First-principles data

Hf4Te3SH4Br4 [#160] was studied in optPBE-vdW, where its volume equals 21 Å³/atom.